DFT results

According to rev-vdW-DF2, HgAg2Li3At6 (space group P31m) has a D(E) averaged from about 0.4 eV below to about 0.4 eV above EF of 0.225 states/eV per atom.
According to BEEF-vdW, Mn2GeSiAs4 (space group I-4) (remark: not the ground state) has a D(E) averaged from about 0.4 eV below to about 0.4 eV above EF of 0.373 states/eV per atom, a spin polarization near EF of -20.55 % and a maximum local spin moment of 4.155 μ_B.
According to r2SCAN, In2IrSr (space group Cmcm) has a D(E) averaged from about 0.4 eV below to about 0.4 eV above EF of 0.489 states/eV per atom.
According to PBEsol, PdNiCo4Sc6 (space group I4/mmm) has a D(E) averaged from about 0.4 eV below to about 0.4 eV above EF of 0.618 states/eV per atom, a spin polarization near EF of 6.30 %, a highest zone-center phonon frequency of the computed cell of 291.3 1/cm, a maximum local spin moment of 0.348 μ_B and an alloy formation enthalpy from the P4/mmm parent compounds Sc3Co2Pd and Sc3Co2Ni of 6.313 meV atom⁻¹.
At the HSEsol level, MoNb2AlC2 (space group P3m1) shows a D(E) averaged from about 0.4 eV below to about 0.4 eV above EF of 0.347 states/eV per atom.
At the optB86b-vdW level, MgNi2P2 (space group Fmmm) shows a D(E) averaged from about 0.4 eV below to about 0.4 eV above EF of 0.431 states/eV per atom.
According to r2SCAN, Bi2Sc6PS3 (space group C2/m) has a D(E) averaged from about 0.4 eV below to about 0.4 eV above EF of 0.423 states/eV per atom.
At the TM level, antiperovskite SnSc3C shows a D(E) averaged from about 0.4 eV below to about 0.4 eV above EF of 0.451 states/eV per atom.
According to AM05, Na4LuLa3O4 (space group I4mm) has a D(E) averaged from about 0.4 eV below to about 0.4 eV above EF of 0.454 states/eV per atom.
At the LDA level, diamond cubic elemental tin shows a D(E) averaged from about 0.4 eV below to about 0.4 eV above EF of 0.082 states/eV per atom.
According to HISS, Ru2YLaGe2Si4 (space group Amm2) has a D(E) averaged from about 0.4 eV below to about 0.4 eV above EF of 0.285 states/eV per atom and a highest zone-center phonon frequency of the computed cell of 452.9 1/cm.
At the PBEsol level, Ga2Cu4Pt5Ni (space group C2/m) (at p = 8 GPa) shows a D(E) averaged from about 0.4 eV below to about 0.4 eV above EF of 0.429 states/eV per atom.
According to r2SCAN+SOC, ordered Y3CuAl0.5In1.5 (space group I4mm) has a D(E) averaged from about 0.4 eV below to about 0.4 eV above EF of 0.603 states/eV per atom.
According to HSE06, zinc telluride (space group P6_3/mmc) has a D(E) averaged from about 0.4 eV below to about 0.4 eV above EF of 0.269 states/eV per atom.
According to HSE06, SnAl2Pt9 (space group P-3m1) has a D(E) averaged from about 0.4 eV below to about 0.4 eV above EF of 0.437 states/eV per atom, a Voigt–Reuss–Hill shear modulus of 87.83 GPa, a VRH-averaged elastic modulus E of 235.0 GPa, an elastic constant C11 of 364.9 GPa, an elastic constant C12 of 183.4 GPa and an elastic constant C13 of 177.7 GPa.
According to rev-vdW-DF2, tellurium (space group Cmmm) has a D(E) averaged from about 0.4 eV below to about 0.4 eV above EF of 0.619 states/eV per atom.